First-principles data

According to r2SCAN meta-GGA, the (101) face of ZrZnMgO4 (Imma) (outermost layer a half layer of Mg, subsurface Zn) has an energy separation of unfilled surface states below the conduction-band bottom of 0.58 eV and an isotropic surface stress f (tensile positive) of -1.6 N/m. At the r2SCAN with HSE06 band edges level, a substitutional N impurity at the S site in Y4Si2O7S3 (I4_1/amd) (site 16f at 0.35 0 0, in the growth that favours it most) shows a defect formation enthalpy with the Fermi energy at midgap of 2.92 eV.